At the r²SCAN shifted to the HSE06 gap + SOC level, FrAl$_2$F$_7$ [P2/m] shows a photon energy at which the direct absorption coefficient reaches 1 μm⁻¹ of 8.87 eV, a calculated excess of the optical onset over the energy gap of 0.22 eV, a photon energy at which the direct absorption coefficient reaches 10 μm⁻¹ of 9.98 eV, an optical absorption coefficient for vertical transitions at a wavelength of 589 nm of 0.00 per μm and an ideal solar cell efficiency for a 0.5 μm thick absorber with direct absorption only of 0.0 %.
At the r²SCAN+rVV10 shifted to the HSE06 gap level, Fr$_3$GaO$_3$ [C2/m] shows a photon energy at which the direct absorption coefficient reaches 1 μm⁻¹ of 3.86 eV, a calculated excess of the optical onset over the energy gap of 0.33 eV, a photon energy at which the direct absorption coefficient reaches 10 μm⁻¹ of 4.71 eV, an optical absorption coefficient for vertical transitions at a wavelength of 589 nm of 0.00 per μm and an ideal solar cell efficiency for a 0.5 μm thick absorber with direct absorption only of 0.2 %.
At the r²SCAN shifted to the HSE06 gap level, CaZn$_2$(AsO$_4$)$_2$·4H$_2$O [Pc] shows a photon energy at which the direct absorption coefficient reaches 1 μm⁻¹ of 5.67 eV, a calculated excess of the optical onset over the energy gap of 0.36 eV, a photon energy at which the direct absorption coefficient reaches 10 μm⁻¹ of 6.02 eV, an optical absorption coefficient for vertical transitions at a wavelength of 589 nm of 0.00 per μm and an ideal solar cell efficiency for a 0.5 μm thick absorber with direct absorption only of 0.0 %.
At the r²SCAN shifted to the HSE06 gap level, Pb(HF$_2$)$_2$ [Fddd] shows a photon energy at which the direct absorption coefficient reaches 1 μm⁻¹ of 6.87 eV, a calculated excess of the optical onset over the energy gap of 0.17 eV, a photon energy at which the direct absorption coefficient reaches 10 μm⁻¹ of 7.05 eV, an optical absorption coefficient for vertical transitions at a wavelength of 589 nm of 0.00 per μm and an ideal solar cell efficiency for a 0.5 μm thick absorber with direct absorption only of 0.0 %.